Computed values

| Compound | Method | Remark | Activation energy from the adsorbed reactant [eV] |
|---|---|---|---|
| isomerization of the cyclic adsorbate cyclo[C(C)CHCHCHCH]* to ring-opened CHCHCHCHCC* on Rh(100) | optB88-vdW//rev-vdW-DF2 | the same calculation in rev-vdW-DF2 missed its lab check | 0.83 |